gas-phase dissociation ZnCl(Me-amd) → Zn(Me-amd) + Cl, Me-amd: N,N'-dimethylacetamidinato by r2SCAN-D4//ωB97X-D3(BJ) (remark: not checked against measurements) => bond strength (BDE, 0 K) 4.62 eV
gas-phase dissociation WMe6 → WMe5 + CH3 by B2GP-PLYP-D3(BJ)//ωB97X-D3(BJ) (remark: not checked against measurements) => bond strength (BDE, 0 K) 1.55 eV
the gas-phase dissociation NbCl5(AsH3) → NbCl4(AsH3) + Cl by r2SCAN-D4//ωB97X-D3(BJ) (remark: not checked against measurements) => bond strength (BDE, 0 K) 3.13 eV
removal of one fluorine atom from an isolated Si2F6 molecule to leave SiF3SiF2, parent molecule: hexafluorodisilane by CCSD(T)//ωB97X-D3(BJ) (remark: not checked against measurements) => bond strength (BDE, 0 K) 6.91 eV
gas-phase dissociation AlMeI2 → AlMeI + I by r2SCAN-D4//ωB97X-D3(BJ) (remark: not checked against measurements) => bond strength (BDE, 0 K) 3.46 eV
the gas-phase dissociation Ru(CO)4(thf) → Ru(CO)3(thf) + CO, thf: tetrahydrofuran by r2SCAN-D4//ωB97X-D3(BJ) (remark: not checked against measurements) => bond strength (BDE, 0 K) 1.26 eV
the gas-phase dissociation ZrCl3(OSiH3) → ZrCl2(OSiH3) + Cl by PBE0-D3(BJ)//ωB97X-D3(BJ) (remark: not checked against measurements) => bond strength (BDE, 0 K) 4.95 eV
gas-phase dissociation SiF(OMe)2 → SiF(OMe) + OCH3 by B2GP-PLYP-D3(BJ)//ωB97X-D3(BJ) (remark: not checked against measurements) => bond strength (BDE, 0 K) 2.85 eV
gas-phase dissociation ZrCl3(StBu) → ZrCl3 + StBu by PBE0-D3(BJ)//ωB97X-D3(BJ) (remark: not checked against measurements) => bond strength (BDE, 0 K) 3.62 eV
the gas-phase dissociation AlHI → AlH + I by ωB97M-V//ωB97X-D3(BJ) (remark: not checked against measurements) => bond strength (BDE, 0 K) 1.99 eV
Ni(CO)2(NH3) → Ni(CO)2 + NH3 (gas phase) by CCSD(T)//ωB97X-D3(BJ) (remark: not checked against measurements) => bond strength (BDE, 0 K) 1.07 eV
gas-phase dissociation GaMe(AsH3) → Ga(AsH3) + CH3 by CCSD(T)//ωB97X-D3(BJ) (remark: not checked against measurements) => bond strength (BDE, 0 K) 2.63 eV
gas-phase dissociation GeMe(NH2) → Ge(NH2) + CH3 by B2GP-PLYP-D3(BJ)//ωB97X-D3(BJ) (remark: not checked against measurements) => bond strength (BDE, 0 K) 2.70 eV
the gas-phase dissociation GaCl2(NH3) → GaCl(NH3) + Cl by ωB97M-V//ωB97X-D3(BJ) (remark: not checked against measurements) => bond strength (BDE, 0 K) 2.50 eV
the gas-phase dissociation CoMe(CO)2 → CoMe(CO) + CO by r2SCAN-D4//ωB97X-D3(BJ) (remark: not checked against measurements) => bond strength (BDE, 0 K) 1.22 eV
the gas-phase dissociation RuO4 → RuO3 + O by r2SCAN-D4//ωB97X-D3(BJ) (remark: not checked against measurements) => bond strength (BDE, 0 K) 4.58 eV
removal of one iodine atom from an isolated C2F5I molecule to leave C2F5, parent molecule: pentafluoroiodoethane by PBE0-D3(BJ)//ωB97X-D3(BJ) (remark: not checked against measurements) => bond strength (BDE, 0 K) 2.14 eV
gas-phase dissociation SiCpF → SiF + Cp by PBE0-D3(BJ)//ωB97X-D3(BJ) (remark: not checked against measurements) => bond strength (BDE, 0 K) 3.31 eV
gas-phase dissociation GaCl2(NEtMe) → GaCl2 + NEtMe by PBE0-D3(BJ)//ωB97X-D3(BJ) (remark: not checked against measurements) => bond strength (BDE, 0 K) 2.98 eV
removal of one chlorine atom from an isolated WCl4(NH2) molecule to leave WCl3(NH2) by ωB97M-V//ωB97X-D3(BJ) (remark: not checked against measurements) => bond strength (BDE, 0 K) 3.25 eV
the gas-phase dissociation PH2Cl → PH2 + Cl by CCSD(T)//ωB97X-D3(BJ) (remark: not checked against measurements) => bond strength (BDE, 0 K) 3.25 eV
gas-phase dissociation SiH2Et → SiH2 + C2H5 by CCSD(T)//ωB97X-D3(BJ) (remark: not checked against measurements) => bond strength (BDE, 0 K) 2.57 eV
the gas-phase dissociation MoCl2(CO)2 → MoCl2(CO) + CO by PBE0-D3(BJ)//ωB97X-D3(BJ) (remark: not checked against measurements; a ground state's spin is unsure) => bond strength (BDE, 0 K) 1.92 eV
gas-phase dissociation NEt3 → CH3CH2N(CH2)CH2CH3 + CH3, parent molecule: triethylamine by ωB97M-V//ωB97X-D3(BJ) (remark: not checked against measurements) => bond strength (BDE, 0 K) 3.36 eV